{"formula": "W at the coincidence interface of Ir(111) with N-terminated TiN(111)", "case": "one solute atom per 1.02 nm², matched at 16:13 surface cells, rotated by 13.9°, TiN strained by 0.8% and 0.8%", "xc": "r²SCAN", "remark": "not checked against measurements; an idealized interface, with no sites tried inside the TiN", "free-surface segregation energy of a solute from a substitutional site in bulk Ir to the TiN fracture surface (negative if bound) [eV]": 1.10}
{"formula": "Ru at the coincidence interface of Ir(111) with bcc Ta(110)", "case": "one solute atom per 0.77 nm², matched at 6:5 surface cells, rotated by 19.5°, Ta strained by 0.8% and -1.3%", "xc": "r²SCAN", "remark": "not checked against measurements; an idealized interface, with no sites tried inside the Ta; the conductor would break within itself first", "E_seg^FS, solute from a bulk substitutional site in Ir to the Ir fracture surface (negative = binding) [eV]": -0.11}